We ran HISS on a Ta_i center in diamond cubic Si (space group Fd-3m, no. 227) (μ_tot(q = 0) = 1 μB, μ_tot(q = -1) = 0 μB) (remark: such barriers missed their lab check, and real ones can be far lower) and found that its classical capture barrier from the configuration-coordinate curves (electron capture at charge 0) is 0.02 eV and its Marcus capture barrier (electron capture at charge 0) is 0.01 eV.
When the reactant complex of the gas-phase abstraction Nb(CH3O)5 + H → Nb(CH3O)4(HCHO) + H2 (doublet) is calculated with ωB97X-D3(BJ), the C-H distance (bond that the reaction breaks) is 1.10 Å, the C-H Mayer bond order (bond that the reaction breaks) is 0.96, the H-H distance (bond that the reaction forms) is 3.13 Å and the H-H Mayer bond order (bond that the reaction forms) is 0.00.
When Br on Ge's site in diamond-cubic Ge (space group Fd-3m) (charge +1, no free-carrier scattering, 1e20 defects/cm³) is calculated with PBEsol (partly with r2SCAN force constants) + T-matrix and Boltzmann transport (remark: the same calculation in r2SCAN missed its lab check on dopants that give free carriers; rough, as its electronic state depends on the k-points; the host's gap nearly or wholly closes in this functional), the mean phonon-defect scattering rate (0.5 THz) is 0.21 ns⁻¹, the mean phonon-defect scattering rate (1 THz) is 6.5 ns⁻¹, the mean phonon-defect scattering rate (1.5 THz) is 110 ns⁻¹, the mean phonon-defect scattering rate (2 THz) is 80 ns⁻¹, the mean phonon-defect scattering rate (3 THz) is 81 ns⁻¹ and the mean phonon-defect scattering rate (4 THz) is 92 ns⁻¹.
When OH⁻-mediated Si–N bond breaking in the Si(OH)2F-NHSiH3 cluster model of silicon nitride in water (associative pathway, 3 additional explicit waters, etchant concentration 1 mol/L) is calculated with LC-ωPBE-D3(BJ)/SMD//B3LYP-D4 (remark: this method missed its lab check; in ωB97M-V/SMD it lies below a neighboring minimum, so is no barrier from that side), the Gibbs energy of the third transition state relative to the separated reactants (H transfer, 25 °C) is 12.3 kJ/mol.